Calculated properties

crystal, space group, functional, relative total energy (P41212 phase taken as zero) [meV/atom]
fluorite-type silica, #225, LDA, 1092